At the RPBE level, C diffusion along the Σ9 (114)[1-10] symmetric tilt grain boundary in fcc Cu (remark: the same calculation in r2SCAN missed its lab check) shows an interstitial C Em ∥ [1-10] of 0.65 eV and an interstitial C Em ∥ [22-1] of 1.23 eV.
According to RPBE, C diffusion along the coincidence interface of Mo(110) with bcc Ta(110) (CSL-type match of 9:8 surface cells, in-plane rotation 19.5°, Ta strain 1.1% and 1.1%) (remark: the same calculation in r2SCAN missed its lab check; an idealized interface; metastable, as the host can rebuild around the defect; the defect probably lies lower away from the interface; an atom of the conductor has entered the other material) has an interstitial C Em ∥ [-111] of 1.30 eV and an interstitial C Em ∥ [1-12] of 1.30 eV.